First-principles data

At the r²SCAN-L level, ordered In2S0.5Se2.5 in C2/m, monoclinic (remark: doubtful: it includes the strain energy of another functional's geometry) shows a ΔEf of -0.6 eV atom⁻¹.